First-principles data

Compound & Space group & Case & Theory & Result \\
\hline
Nb2NiCuSe6 & R3m & - & r2SCAN+rVV10 & computed band gap 0.0 eV \\
La8Ca3N9H2 & C2/m & (100) slab & r2SCAN+rVV10 & work function 1.7 eV \\